{"formula": "Sc₂I₃", "sg": "C2/m, No. 12", "case": "titanium-on-scandium substitution (4-fold site), 12.5% Ti doping", "xc": "r²SCAN+D3(BJ)", "M_tot per cell [μ_B]": 1, "maximum spin magnetic moment on a single atom [μ_B]": 1.173}
{"formula": "HfVS₄", "sg": "P3̄m1, No. 164", "case": "lutetium-on-hafnium substitution, substitution level 1/6", "xc": "HSEsol", "M_tot per cell [μ_B]": 5.759, "maximum spin magnetic moment on a single atom [μ_B]": 1.234}
{"formula": "CoPS", "sg": "Pca2₁, No. 29", "case": "iron-on-cobalt substitution, substitution level 1/8", "xc": "DFT-r2SCAN", "M_tot per cell [μ_B]": 1, "maximum spin magnetic moment on a single atom [μ_B]": 1.191}
{"formula": "In₆NP₄As", "sg": "P3m1, No. 156", "case": "neutral vacancy on the phosphorus sublattice (site 1 of 4), cell size N_atoms = 36", "xc": "DFT-HSE06", "remark": "doubtful", "M_tot per cell [μ_B]": 0.500, "maximum spin magnetic moment on a single atom [μ_B]": 0.063}
{"formula": "NaMg₇C₁₂", "sg": "C2/m, No. 12", "case": "near configuration", "xc": "DFT (LDA)", "remark": "doubtful", "M_tot per cell [μ_B]": 0.310, "maximum spin magnetic moment on a single atom [μ_B]": 0.049}
{"formula": "Rb₂N₃I", "sg": "P4/mbm, No. 127", "case": "selenium-on-nitrogen substitution (5-fold site), substitution level 1/12", "xc": "r²SCAN+D3(BJ)-ATM", "M_tot per cell [μ_B]": 1, "maximum spin magnetic moment on a single atom [μ_B]": 0.228}
{"formula": "MgZn3O4", "sg": "Pmc21", "case": "N substituting for O (site 1 of 4), 12.5% N", "xc": "PBEsol+U", "M_tot per cell [μ_B]": 1, "maximum spin magnetic moment on a single atom [μ_B]": 0.509}
{"formula": "MgZn2S2Te", "sg": "P3m1", "case": "neutral Mg vacancy, 54-atom cell", "xc": "AM05", "remark": "doubtful", "M_tot per cell [μ_B]": 0.326, "maximum spin magnetic moment on a single atom [μ_B]": 0.038}
{"formula": "CuAu-I-type PtMn", "case": "aluminum-on-platinum substitution, substitution level 1/16", "xc": "HSE12s", "M_tot per cell [μ_B]": 0.000}
{"formula": "MnBi₂Se₄", "sg": "I4₁/amd, No. 141", "case": "neutral vacancy on the selenium sublattice, cell size N_atoms = 28", "xc": "RS-DDH", "M_tot per cell [μ_B]": 0.000, "maximum spin magnetic moment on a single atom [μ_B]": 4.443}
{"formula": "ScGa₂AlN₄", "sg": "Pm, No. 6", "case": "hafnium-on-scandium substitution, substitution level 1/4", "xc": "DFT (LDA)", "remark": "doubtful: the moment doesn't fit the electron count, so bands are partly filled on this k-mesh", "M_tot per cell [μ_B]": 0.549, "maximum spin magnetic moment on a single atom [μ_B]": 0.051}
{"formula": "Mg₂MnCl₆", "case": "oxygen-on-chlorine substitution (next to 1 Mg and 2 Mn) in a sheet, substitution level 1/18", "xc": "DFT-r2SCAN", "M_tot per cell [μ_B]": 14, "maximum spin magnetic moment on a single atom [μ_B]": 4.559}
{"formula": "rhombohedral BiAlO₃", "sg": "R3c, No. 161", "case": "chromium-on-bismuth substitution, substitution level 1/8", "xc": "LAK", "M_tot per cell [μ_B]": 3, "maximum spin magnetic moment on a single atom [μ_B]": 2.929}
{"formula": "KCr₃O₈", "sg": "P1̄, No. 2", "case": "neutral vacancy on the oxygen sublattice (site 1 of 3), cell size N_atoms = 36", "xc": "r²SCAN+rVV10", "M_tot per cell [μ_B]": 11, "maximum spin magnetic moment on a single atom [μ_B]": 2.371}
{"formula": "ZrPt₂S₂Se₄", "sg": "Cm, No. 8", "case": "antimony-on-sulfur substitution (next to 1 Pt and 2 Zr), 12.5% Sb doping", "xc": "r²SCAN+D3(BJ)", "M_tot per cell [μ_B]": 1, "maximum spin magnetic moment on a single atom [μ_B]": 0.259}
{"formula": "Mo2VSe2Te4", "sg": "P3m1", "case": "Bi substituting for Se (site 1 of 2), 1 in 8", "xc": "r²SCAN+rVV10", "remark": "doubtful: the moment doesn't fit the electron count, so bands are partly filled on this k-mesh", "M_tot per cell [μ_B]": 6, "maximum spin magnetic moment on a single atom [μ_B]": 1.595}